1. beta-silicon nitride, P_Si–Mg_Si complex, in the q = -1 charge state: r²SCAN QTAIM charge of a single N atom 1.0 Å away from the defect centre -2.22 e, QTAIM charge of a single N atom 2.2 Å away from the defect centre -2.23 e, QTAIM charge of a single N atom 2.3 Å away from the defect centre -2.25 e, mean Bader charge on 2 N atoms at 2.4 Å from the defect centre -2.28 e, QTAIM charge of a single N atom 3.0 Å away from the defect centre -2.25 e, QTAIM charge of a single N atom 3.3 Å away from the defect centre -2.29 e